First-principles data

According to r2SCAN-D4//ωB97X-D3(BJ), the gas-phase ion-pair formation e⁻ + Ge(CH2SiMe3)Cl3 → GeCl3⁻ + CH2SiMe3⁺ (rearranged) + e⁻ (remark: not checked against measurements) has a thermochemical threshold energy at 0 K of 5.96 eV.